{"formula": "Pt3ZnO6", "sg": "Cmmm", "xc": "r2SCAN+rVV10", "shear modulus of elasticity [GPa]": 68, "elastic modulus [GPa]": 185}